Computed values

| compound | system | method | remark | bulk energy of the parent phase with respect to monoclinic P21/c bulk [meV per cation] |
|---|---|---|---|---|
| free-standing ZrO2 slab (parent phase: polar orthorhombic Pca21, orientation: (001), cation layers: 5) | polar axis along c, clean surfaces, labeled by the as-cut polarization | one-shot HSE06 on r2SCAN+rVV10 orbitals and geometries | not checked against measurements | 62.4 |
| a free-standing (100) film of 2 cation layers cut from polar orthorhombic (Pca21) Hf0.5Zr0.5O2 | polar axis c, Hf and Zr in alternate planes, bare, faces named by its polarization as cut | one-shot HSE06 on r2SCAN+rVV10 orbitals and geometries | not checked against measurements | 66.1 |
| vacuum-separated HfO2 (112) slab containing 16 cation planes and constructed from the tetragonal structure (space group P42/nmc) | clean slab with symmetry constraints, indexed to a 3.6 × 3.6 × 5.2 Å bulk cell | LDA on r2SCAN+rVV10 geometries | not checked against measurements | 114.6 |